Simulation summary

| compound | space group | system | method | remark | result |
|---|---|---|---|---|---|
| Sc2IrPt | P4/mmm | (110) surface, 4.5 Å film | GGA-PBEsol | - | work function Φ 3.74 eV |
| Pd$_{9}$GaSn$_{2}$ | I4mm | neutral Ga-on-Sn antisite defect (Ga$_\text{Sn}$) (site 2 of 2), 24-atom supercell, elemental reference states | DFT-LDA | doubtful: it includes the strain energy of another functional's geometry | E$_{form}$ 0.19 eV |
| Ta2W2SSe7 | P3m1 | neutral Ta vacancy (site 1 of 2), 48-atom cell, from the pure elements | rVV10 | - | E$_{form}$ 3.23 eV |
| Ni$_{3}$Cu$_{3}$S$_{8}$ | R-3m | neutral Cu-on-Ni antisite defect (Cu$_\text{Ni}$), 28-atom supercell, elemental reference states | r2SCAN meta-GGA | - | E$_{form}$ 1.10 eV |